Computed values

| Crystal | System | Method | Remark | Core-level F 1s binding-energy shift (relative to F bonded to W in gaseous WF6) [eV] | Initial-state part of the F 1s shift (relative to F bonded to W in gaseous WF6) [eV] | Final-state (screening) part of the F 1s shift (relative to F bonded to W in gaseous WF6) [eV] |
|---|---|---|---|---|---|---|
| (0001)-oriented α-Al2O3 with its surface hydroxylated to 15.3 bridging OH per nm² | F atom (in F4W; bonded to W; one of 4 alike) of the adsorbed product of the step O-H* + O-WF5* → (O)2WF4* + HF (earlier: WF6 binds at O-H and loses F as HF), areal coverage of 0.73 per square nanometer | r2SCAN ΔSCF on r2SCAN+rVV10 geometries | not checked against measurements; the product may have lower forms | -4.55 | -3.36 | -1.19 |